Calculated properties

At the DFT-PBE level, ZrSn3S8 (R-3m) (under biaxial strain of -0.75% in the (0001) plane) shows an a of 7.414 Å, a unit-cell edge length c of 18.31 Å, a ρ_calc of 4.023 g/cm3, an avg. NN distance rNN of 2.595 Å, a minimum first-shell coordination distance d_min of S of 2.588 Å and a distance from S to its farthest first-shell neighbor of 2.602 Å. When K2OsBr6 (Fm-3m) is measured, a = 10.3 Å (K2PtCl6 type). At the DFT-PBEsol level, cubic K2OsBr6 shows an a of 10.21 Å, a ρ_calc of 4.672 g/cm3 and an avg. NN distance rNN of 2.725 Å.